Calculated properties

TiNb3W3Al (R3) (-0.75% axial strain in the [11-20] direction) was studied in r2SCAN+D3(BJ), where its DOS near EF (about ±0.2 eV) equals 0.555 states/eV per atom.
Within DFT (PBEsol), LiScBi2O6 (R3) is found to have a c13 of 41.01 GPa, a c33 of 31.32 GPa, a c44 of 47.31 GPa, a Poisson's ratio (Hill) of 0.233, a longitudinal acoustic velocity (polycrystalline average) of 3.835 km s⁻¹ and a shear sound speed (polycrystalline) of 2.262 km s⁻¹.
Within DFT (PBEsol), MnFe8Ru3Pd4 (P4mm) (remark: doubtful) is found to have a shear sound speed (polycrystalline) of 3.368 km s⁻¹ and an elastic-constant Debye temperature TD of 481.9 K.
Within r2SCAN+rVV10, Ta4ReS10 (Cm) (lattice parameters set to Ta4ReSe10 values) (remark: doubtful) is found to have a DOS near EF (about ±0.4 eV) of 0.275 states/eV per atom and a largest local spin magnetic moment μ_spin of 0.466 Bohr magnetons.
Co2Ni3Pt3Al4 (Pm) was studied in PBEsol+DMFT, where its largest screened d-shell local moment in the paramagnetic phase equals 0.706 Bohr magnetons, its largest instantaneous d-shell magnetic moment equals 1.572 Bohr magnetons and its effective mass enhancement equals 1.738.
Within DFT (PBEsol), In3AlNAs3 (P3m1) is found to have a mean atomic volume of 23.4 Å³ per atom.
Within M06-SX, Ac2SeTeBr2 (P-3m1) is found to have a calculated min. direct gap of 1.262 eV and a directionally averaged hole effective mass (harmonic mean) of 0.362 m₀.
Within vdW-DF3-opt1, Ti3Pd5 (P4/mmm) (under an applied pressure of 15 GPa) is found to have a DOS near EF (about ±0.2 eV) of 0.630 states/eV per atom.